First-principles data

crystal; symmetry; method; theoretical band gap [eV]
Co2Nb2PbSn; P-4m2; PBEsol; 0.96